DFT results

| compound | symmetry | functional | remark | ΔEf [eV/atom] |
|---|---|---|---|---|
| MnNi2 | P21/m | DFT (r2SCAN) | doubtful: the cell isn't fully relaxed | -0.1 |
| Mo4VCo5 | P4/mmm, no. 123 | DFT-PBEsol | - | 0.0 |
| Zr3Ni2Cu | P4/mmm, no. 123 | SevenNet-0 (machine-learned potential) | - | -0.3 |
| CsCdInCl6 | P312, no. 149 | PET-MAD-S 1.6+D3(BJ) (machine-learned potential) | - | -1.7 |
| MgZn3Po4 | P-43m | PET-MAD-S 1.6+D3(BJ) (machine-learned potential) | - | -0.4 |
| Ti3Fe4Ga | P4/mmm | hybrid DFT (HSE06) | doubtful: it includes the strain energy of another functional's geometry | 0.1 |
| Sr2SO | Pmma | MACE-MPA-0 (machine-learned potential) | - | -2.3 |
| SrCaCoMoO6 | P4/n, no. 85 | DFT (r2SCAN) | - | -2.5 |
| C22H12Se4 | P-1, no. 2 | r2SCAN+rVV10+SOC | - | 0.1 |
| Co3Cu2AgSb6 | R-3, no. 148 | PET-OMat-S (machine-learned potential) | - | -0.1 |
| Pd5Mn2Sb | I4/mmm | DFT (r2SCAN) | not the ground state | -0.4 |
| CaNi4Ga3 | R-3m, no. 166 | DFT (r2SCAN) | - | -0.3 |